Calculated properties

At the rev-vdW-DF2 level, the reaction AlI3* → AlI2* + I* on Al/Rh-terminated RhAl(110) precovered with 11.9 F per nm² (1.01 nm² cell) (remark: this method missed its lab check on clean surfaces' barriers; the layer has a lower arrangement that the search missed; the saddle has no imaginary mode on a rigid slab; the surface itself rearranges; counts from the reactant's rearranged layer; may include a further rebuilding of the surface; any barrier to entering the layer is left out) shows an energy of the transition state relative to the gas-phase reactant of -2.51 eV.
According to hybrid DFT (HSE06), W on Ga's site with added H near the interface of amorphous Al2O3 on β-Ga2O3(-201) (at a depth of 2.3 Å inside the β-Ga₂O₃, measured from interface 1) (remark: one site in one model; not checked against measurements) has a binding energy (positive if bound) relative to a free H atom (charge 0 before and after) of 1.24 eV.
At the r²SCAN+rVV10 level, a bilayer of BiTeBr (Te-Bi-Br from the bottom) in AbC AbC stacking (site letters run upward through the stack, cations lowercase and anions uppercase) (remark: not checked against measurements) shows an electrostatic potential step (vacuum above minus below) of -1599.0 mV and an electron transfer from the lower layer to the upper of -0.36 ×10¹² cm⁻².
At the r²SCAN+rVV10 level, the band of the antisymmetric deformation of CH3 bonded to N (12 modes per cell) at the reacting site after the step O-H* + Hf(NMe2)4 → O-Hf(NMe2)3* + HNMe2 on Si0.5Ge0.5(100), with OH on each dimer's Si and H on its Ge, on alternate sides of the row (1.2 nm² cell) (remark: not checked against measurements; one random arrangement of the alloy; the product may have lower forms) shows an infrared intensity (per cell, field normal to the surface) of 26 km/mol.
At the CCSD(T)//ωB97X-D3(BJ) level, the gas-phase dissociation Ge(vinyl)3 → Ge(vinyl)2 + C2H3 (remark: not checked against measurements) shows a bond dissociation energy at 0 K of 2.34 eV.
At the hybrid DFT (HSE06) level, the V_O-S_O complex in monoclinic Ga₂O₃ (q = +1, S = 1/2, 3-fold and 3-fold coordinated O sites with mean Ga–O distances of 1.91 and 1.91 Å, approximate C1 symmetry) (remark: this charge is never the stable one) shows a net spin on all the Ga atoms of 0.61 electrons, a net spin on all the O atoms of 0.32 electrons and a net spin on all the S atoms of 0.07 electrons.
According to r²SCAN+rVV10, the removal of one surface atom as SiF4(g) on bare 2×2-reconstructed Si(111) containing adatoms and rest atoms, following fluorine adsorption to 11.7 × 10¹⁴ cm⁻² (cell area 1.53 nm²) (remark: not checked against measurements; a rebuilt layer, which a real surface needn't reach; an upper bound) has a removal energy (at the easiest site found, with any ligands taken from the surface) of 1.86 eV.
According to DFT (PBEsol), a 3-atom Zn cluster on TiN(111), with a full layer of NH in the places of the next N (lowest form found, unreacted with the surface) (remark: the same calculation in r2SCAN+rVV10 missed its lab check; an idealized termination) has a binding energy per atom against isolated adatoms (positive if bound) of 0.21 eV, an energy to detach one atom as an isolated adatom of 0.48 eV, an energy per atom relative to the bulk metal of 1.24 eV and a binding energy per atom against free atoms (positive if bound) of 0.34 eV.
According to HSE06 on r²SCAN geometries, an In atom (neighbours O at 2.11, 2.12, 2.14 and 2.18 Å; H at 1.98 Å; nearest metal Ga at 3.18 Å; 1.98 Å from the defect) at an O vacancy holding one H (charge 0; as H on metal; the missing O was bonded to 1 In, 1 Ga and 1 Zn; nearest metals Zn at 1.7 Å, Ga at 2.0 Å, In at 2.6 Å, Ga at 3.1 Å and Ga at 3.3 Å) in amorphous indium gallium zinc oxide with an atomic ratio of In:Ga:Zn = 1:2:1 (remark: a learned potential made the glass; it may ionize in a larger cell; this form is never the stable one in HSE06) has a net s spin on the atom (in its PAW sphere) of 0.038 electrons, a net p spin on the atom (in its PAW sphere) of 0.018 electrons and a net d spin on the atom (in its PAW sphere) of 0.006 electrons.
According to HSE06 ΔSCF, an O atom (bonded to 3 Al at 1.72 to 1.82 Å; 2.3 Å from the defect's centre; 2.6 Å into the amorphous Al2O3 from the interface) at an O vacancy (charge 0; 4.2 Å into the amorphous Al2O3 from the interface) in a stack of amorphous ZrO₂/amorphous Al₂O₃ heterostructure (remark: atoms' shifts narrowly missed their lab check; one small model of the interface; includes this model's interface dipole) has a core-level O 1s binding-energy shift (relative to the mean line inside the amorphous ZrO2 without the defect) of 1.00 eV.
At the rev-vdW-DF2 level, HI adsorbed on Al-terminated γ-TiAl(110) precovered with 7.3 I per nm² (1.37 nm² cell) (remark: the surface itself rearranges; the layer rearranges into a lower form than its reference; the layer has a lower arrangement that the search missed; the search may have missed a lower arrangement of the layer; may include a further rebuilding of the surface) shows a I-H bond length within the adsorbate of 1.65 Å.
According to ωB97M-V/SMD//B3LYP-D4, the cleavage of the Si–Si bond in the Si cluster model SiH₂(SiH₃)-SiH₃ by aqueous HF₂⁻ (with 1 more explicit water and 1 M etchant, adduct-forming associative path) (remark: this method missed its lab check; with so few waters the separated reactants lie too high, so the etchant seems too reactive) has an electronic energy of the reactant complex relative to the separated reactants of -13.2 kJ/mol, an electronic energy of the first transition state relative to the separated reactants (Si-F forms) of 13.4 kJ/mol, an electronic energy of the intermediate relative to the separated reactants (adduct) of 8.3 kJ/mol, an electronic energy of the second transition state relative to the separated reactants (Si-Si breaks and 2 H transfers) of 75.5 kJ/mol and an electronic energy of the product complex relative to the separated reactants of -119.7 kJ/mol.